crystal  case  functional  work function [eV]
Ba2Sr7  (10-11) film, about 10 Å thick ({811} on the underlying cubic axes), with Eu for the outermost Sr  DFT (PBEsol)  2.52